Computed values

r2SCAN meta-GGA predicts that Ni8Mo (I4/mmm, No. 139) has a density of states within about 0.2 eV of the Fermi level of 1.200 states/eV per atom.
DFT-LDA gives FeMo2Ta3 (P4/mmm, No. 123) a density of states within about 0.2 eV of the Fermi level of 0.700 states/eV per atom, a spin polarisation near the Fermi level of 14.46 % and a largest spin moment on one atom of 0.859 μB.
r²SCAN+rVV10 predicts that a (110)-oriented surface of LaSb (lanthanum monoantimonide) (P4/mmm, No. 123) (17.5 Å film) (remark: doubtful) has a density of states within about 0.2 eV of the Fermi level of 0.380 states/eV per atom.
r2SCAN meta-GGA predicts that a (0001)-oriented surface of Mn3N2 (trimanganese dinitride) (R-3c, No. 167) (9.1 Å film) has a density of states within about 0.2 eV of the Fermi level of 0.515 states/eV per atom, a spin polarisation near the Fermi level of 9.92 % and a largest spin moment on one atom of 3.393 μB.
DFT-LDA gives ZnCo3 (P4/mmm, No. 123) a density of states within about 0.2 eV of the Fermi level of 1.256 states/eV per atom, a mean Fermi velocity of 2.440 10⁵ m/s, a spin polarisation near the Fermi level of -65.61 % and a largest spin moment on one atom of 1.559 μB.
DFT (PBEsol) predicts that a (110)-oriented surface of Cu2Ag3 (P4mm, No. 99) (6.1 Å film) (remark: doubtful) has a density of states within about 0.2 eV of the Fermi level of 0.275 states/eV per atom.
DFT (PBEsol) predicts that the (10-10) surface of Pd6InBi2 (P-62m) (13.0 Å film) has a density of states within about 0.2 eV of the Fermi level of 0.350 states/eV per atom.
DFT (PBEsol) predicts that a (100)-oriented surface of Os2GdSi2 (I4/mmm, No. 139) (6.2 Å film) has a density of states within about 0.2 eV of the Fermi level of 0.866 states/eV per atom, a spin polarisation near the Fermi level of 0.33 % and a largest spin moment on one atom of 6.989 μB.
r²SCAN+rVV10 gives tetragonal yttrium dicarbide (I4/mmm, No. 139) a density of states within about 0.2 eV of the Fermi level of 0.241 states/eV per atom and a mean Fermi velocity of 9.712 10⁵ m/s.
DFT (PBEsol) gives Ru2MoNb3 (Cmmm, No. 65) a density of states within about 0.2 eV of the Fermi level of 0.754 states/eV per atom, a shear modulus (Hill average) of 91.55 GPa, a Young's modulus (Hill average) of 244.8 GPa, a Poisson's ratio (Hill average) of 0.337, a longitudinal speed of sound in a polycrystal of 6.050 km/s and a transverse speed of sound in a polycrystal of 3.002 km/s.
r²SCAN+SOC gives the (110) surface of IrRh2Al3 (P4/mmm) (8.4 Å film) a density of states within about 0.2 eV of the Fermi level of 0.390 states/eV per atom.
HSE03 predicts that the (001) surface of ZrTa5Mo6 (Immm) (13.6 Å film) has a density of states within about 0.2 eV of the Fermi level of 0.772 states/eV per atom.
DFT (PBEsol) predicts that the (001) surface of AuSnSb (P213) (6.6 Å film) (remark: doubtful: the cells may differ in a second way, such as a distortion that only some of them made, so their differences needn't come from the stated change) has a density of states within about 0.2 eV of the Fermi level of 0.294 states/eV per atom.
DFT-LDA gives a (110)-oriented surface of Ti3Te4 (C2/m, No. 12) (3.6 Å film) a density of states within about 0.2 eV of the Fermi level of 1.895 states/eV per atom.
DFT (PBEsol) gives a (110)-oriented surface of InZnPd2 (Fm-3m, No. 225) (11.1 Å film) (remark: doubtful) a density of states within about 0.2 eV of the Fermi level of 0.412 states/eV per atom.
rMS-RPBEl predicts that a (10-11)-oriented surface of Cu2LaP2 (P-3m1, No. 164) (12.1 Å film) has a density of states within about 0.2 eV of the Fermi level of 0.665 states/eV per atom.
SCAN+rVV10 gives a (001)-oriented surface of In2IrSr (Cmcm, No. 63) (16.1 Å film) a density of states within about 0.2 eV of the Fermi level of 0.493 states/eV per atom.
DFT (PBEsol) predicts that a (010)-oriented surface of Sc5S6 (C2/m, No. 12) (10.9 Å film) has a density of states within about 0.2 eV of the Fermi level of 0.563 states/eV per atom.
WC predicts that a (0001)-oriented surface of Bi3Au3Ba (P63/m, No. 176) (4.8 Å film) (remark: doubtful) has a density of states within about 0.2 eV of the Fermi level of 0.472 states/eV per atom.
DFT (PBEsol) predicts that the (110) surface of MoCu4 (I4/mmm) (7.2 Å film) has a density of states within about 0.2 eV of the Fermi level of 0.614 states/eV per atom.
r2SCAN meta-GGA gives PdIr2Si2 (P4/mbm, No. 127) a density of states within about 0.2 eV of the Fermi level of 0.319 states/eV per atom.
r2SCAN meta-GGA predicts that a (001)-oriented surface of Cu5Pt2 (C2/c, No. 15) (17.0 Å film) has a density of states within about 0.2 eV of the Fermi level of 0.373 states/eV per atom.
DFT-LDA gives the (10-10) surface of CaMgPt2Al2 (P-3m1) (15.2 Å film) (remark: doubtful) a density of states within about 0.2 eV of the Fermi level of 0.464 states/eV per atom.
r²SCAN+D3(BJ) gives TaZr2Te6 (C2/m, No. 12) a density of states within about 0.2 eV of the Fermi level of 0.433 states/eV per atom.
r2SCAN meta-GGA predicts that a (100)-oriented surface of Zn3Pt (I4/mmm, No. 139) (5.7 Å film) (remark: doubtful) has a density of states within about 0.2 eV of the Fermi level of 0.268 states/eV per atom.
HSE06 hybrid DFT predicts that a (100)-oriented surface of MnKTe2 (I-4m2, No. 119) (4.3 Å film) has a density of states within about 0.2 eV of the Fermi level of 0.224 states/eV per atom, a spin polarisation near the Fermi level of 99.99 % and a largest spin moment on one atom of 4.248 μB.
HSE12s gives a (100)-oriented surface of Ni2Pt4CoFe (I4/mmm, No. 139) (5.7 Å film) a density of states within about 0.2 eV of the Fermi level of 0.282 states/eV per atom, a spin polarisation near the Fermi level of -21.15 % and a largest spin moment on one atom of 3.644 μB.
HISS predicts that Ni2PtCoFe2 (P4mm, No. 99) has a density of states within about 0.2 eV of the Fermi level of 0.363 states/eV per atom, a spin polarisation near the Fermi level of -44.09 % and a largest spin moment on one atom of 3.371 μB.
DFT-LDA gives a sheet of CoSeS (P3m1) (2 layers) a density of states within about 0.2 eV of the Fermi level of 0.671 states/eV per atom.
HSEsol predicts that a (0001)-oriented surface of Mo2VTi2 (R-3m, No. 166) (4.5 Å film) has a density of states within about 0.2 eV of the Fermi level of 0.712 states/eV per atom.
HSE06 hybrid DFT gives a (110)-oriented surface of InPdPtSc (F-43m, No. 216) (6.9 Å film) a density of states within about 0.2 eV of the Fermi level of 0.393 states/eV per atom.
DFT (PBEsol) predicts that a (001)-oriented surface of CrW (P4/nmm, No. 129) (6.0 Å film) has a density of states within about 0.2 eV of the Fermi level of 1.321 states/eV per atom.